Q: What does LDA give for tetragonal Ti2SnSr3O9 (P4/mmm, #123) (remark: doubtful: it includes the strain energy of another functional's geometry)?
A: The E_f is -3.23 eV/atom.